Simulation summary

Task: estimate the r2SCAN meta-GGA result for orthorhombic MnPd₂PtO₆ in Cmmm (remark: doubtful: the cell and its end members may not have kept one structure).
Answer: formation energy referenced to the Cmmm phases of MnPt₃O₆ and MnPd₃O₆ 12.92 meV/atom